At the DFT-PBE level, TbCrB₄ (Cmmm, orthorhombic) shows an E_form of -0.65 eV/atom.
At the DFT-r2SCAN level, VB (Pnma) (no spin) shows an E_form of -0.91 eV/atom. Experiment gives VB (Cmcm) a formation enthalpy of -138.49 kJ/mol (298 K).